Al vacancy near the interface of pseudomorphic Al0.5Ga0.5N on GaN(0001), 4.1 Å deep on the Al0.5Ga0.5N side of interface 1 with Ga-polar (0001) GaN, 4 N neighbours by HSE06 hybrid DFT (remark: one site in one model; a metastable level; the defect moves or rebonds away from this site; a broken-symmetry spin state; this method missed its lab check; includes rebonding) -> trap energy E_T − E_v in GaN band-edge reference, vertical transition +2 → +1 2.79 eV, ionic relaxation energy in charge state +1 after a vertical transition from charge state +2 2.00 eV, ΔQ = (Σ m_i ΔR_i²)^½ between charge states +2 and +1 10.9 amu^½ Å
Ga vacancy near the interface of SiO2 on the polar faces of GaN, d = 3.9 Å from interface 2 into GaN, (000-1) N-face of GaN abutting SiO2, NN: 4 N by HSE06 hybrid DFT (remark: one site in one model; this method missed its lab check) -> trap energy E_T − E_v in GaN band-edge reference, vertical transition -1 → -2 2.42 eV, ionic relaxation energy in charge state -2 after a vertical transition from charge state -1 0.65 eV, trap energy E_T − E_v in GaN band-edge reference, vertical transition -2 → -1 1.20 eV, ionic relaxation energy in charge state -1 after a vertical transition from charge state -2 0.57 eV, ΔQ = (Σ m_i ΔR_i²)^½ between charge states -1 and -2 1.9 amu^½ Å
N-vacancy defect near the interface between HfO2 and GaN(0001), 0.9 Å deep in GaN from interface 2, the N-polar (000-1) face of GaN in contact with HfO2, coordinated by 3 Ga and 1 Hf by HSE06 hybrid DFT (remark: one site in one model; a metastable level; the defect moves or rebonds away from this site; includes a wider rearrangement of the stack; this method missed its lab check; includes rebonding) -> trap energy E_T − E_v in GaN band-edge reference, vertical transition +1 → +2 0.16 eV, ionic relaxation energy in charge state +2 after a vertical transition from charge state +1 2.82 eV, ΔQ = (Σ m_i ΔR_i²)^½ between charge states +2 and +1 18.3 amu^½ Å
V_Ga near the interface of pseudomorphic Al0.25Ga0.75N on GaN(0001), 3.5 Å from interface 2 into the Al0.25Ga0.75N facing the N-polar (000-1) face of GaN, bonded to 4 N by HSE06 hybrid DFT (remark: one site in one model; this method missed its lab check) -> trap energy E_T − E_v in GaN band-edge reference, vertical transition -1 → -2 2.32 eV, ionic relaxation energy in charge state -2 after a vertical transition from charge state -1 0.62 eV, trap energy E_T − E_v in GaN band-edge reference, vertical transition -2 → -1 1.18 eV, ionic relaxation energy in charge state -1 after a vertical transition from charge state -2 0.52 eV, ΔQ = (Σ m_i ΔR_i²)^½ between charge states -1 and -2 1.6 amu^½ Å
N-vacancy defect near the interface between Al2SiO5 and GaN(0001), depth 6.1 Å in GaN, interface 2 = N-polar (000-1) GaN meeting Al2SiO5, 4 Ga nearest neighbours by HSE06 hybrid DFT (remark: one site in one model; a metastable level; this method missed its lab check) -> trap energy E_T − E_v in GaN band-edge reference, vertical transition +2 → +1 1.74 eV, ionic relaxation energy in charge state +1 after a vertical transition from charge state +2 0.98 eV, trap energy E_T − E_v in GaN band-edge reference, vertical transition +1 → +2 -0.07 eV, ionic relaxation energy in charge state +2 after a vertical transition from charge state +1 0.83 eV, ΔQ = (Σ m_i ΔR_i²)^½ between charge states +2 and +1 3.6 amu^½ Å
O interstitial defect near the Al2O3–GaN(0001) interface, 2.2 Å into the GaN from interface 1, the Ga face, (0001), of GaN against Al2O3, bonded to 4 Ga at charge +2, bonded to 3 Ga at charge -2 by HSE06 hybrid DFT (remark: one site in one model; one charge is only metastable; this method missed its lab check; includes rebonding) -> trap energy E_T − E_v in GaN band-edge reference, vertical transition -1 → 0 0.23 eV, ionic relaxation energy in charge state 0 after a vertical transition from charge state -1 3.16 eV, ΔQ = (Σ m_i ΔR_i²)^½ between charge states 0 and -1 6.4 amu^½ Å
Ga-on-Si substitution near the Si3N4/polar GaN interfaces, 1.7 Å inside the a-Si3N4 layer, measured from interface 1 with the Ga-face (0001) of GaN, site bonded to 4 N atoms by HSE06 hybrid DFT (remark: one site in one model; the glass itself may hold the carrier; this method missed its lab check; includes rebonding) -> trap energy E_T − E_v in GaN band-edge reference, vertical transition 0 → -1 1.93 eV, ionic relaxation energy in charge state -1 after a vertical transition from charge state 0 1.11 eV, ΔQ = (Σ m_i ΔR_i²)^½ between charge states 0 and -1 5.3 amu^½ Å